Simulation summary

## La4Ca3 (space group I4/mmm), (101) slab, slab thickness = 7.4 Å
BLYP results
surface energy per unit area: 0.6 J/m²

## AuZr8 (space group I4/mmm), (100) slab, slab thickness = 14.3 Å
r²SCAN results
surface energy per unit area: 1.8 J/m²